Q: What does DFT-PBEsol give for K4ThS4 (C2/m)?
A: The effective mass of electrons is 0.57 mₑ.

Task: estimate the r2SCAN+D3(BJ) result for C4H6 (C2/m) (remark: doubtful).
Answer: atomic volume 8.7 Å³ per atom